First-principles data

compound & symmetry & system & theory & remark & calculated band gap [eV] \\
\hline
FeCo2Al8 & Immm & (001) surface, 15.9 Å film & LDA & not the ground state & 0.0 \\
WReS3Se & - & sheet & HSE06 & - & 0.0 \\